Formula  Space group  Method  DC dielectric constant specified in the AMSET settings  Effective polar-optical-phonon (POP) energy [meV]
rhombohedral ZnInGaO₄  R3m, #160  phonons at Γ and the response to a field (r2SCAN)  10.6  69
monoclinic MgBe₂Te₃  Cc, #9  phonons at Γ and the response to a field (r2SCAN+rVV10)  8.2  45